DFT results

| formula | space group | case | functional | remark | result |
|---|---|---|---|---|---|
| Sr5CaO6 | C2/m | (010) surface, 16.1 Å film | rigid-ion Morse (force field) | - | surface energy per unit area 1.1 J m-2 |
| Co₇Ge₃ | C2/m | (110) surface plane, 14.3 Å thick layer | DFT-PBEsol | - | surface energy per unit area 2.3 J m-2 |
| CoF₆Sn | R3̄ | - | DFT-HSE06 | doubtful: it includes the strain energy of another functional's geometry | formation enthalpy -2.6 eV atom⁻¹ |
| Ge₂Ni₆Si | P6̄2m | (101̄0) surface plane, 11.1 Å thick layer | DFT-HSE06 | doubtful: it includes the strain energy of another functional's geometry | surface energy per unit area 1.9 J m-2 |
| CaS₂Y | P6₃/mmc | zirconium substituting for calcium (Zr_Ca), 1 of 8 replaced | r²SCAN+SOC | doubtful: it includes the strain energy of another functional's geometry | substitution energy 1.9 eV |
| AuCaLaSn | F4̄3m | neutral calcium-on-tin antisite (Ca_Sn), 32-atom host supercell | DFT-HSE06 | - | calculated HOMO-LUMO gap 0.000 eV |
| GaRh₄Sc₃ | R3̄m | neutral gallium vacancy defect (Vac_Ga), 32-atom host supercell | DFT-HSE06 | - | N(E) within ~0.4 eV of E_F 0.236 states/eV per atom |
| GeHf | Fm3̄m | (001) surface plane, 16.1 Å thick layer | r²SCAN+SOC | - | surface energy per unit area 1.0 J m-2 |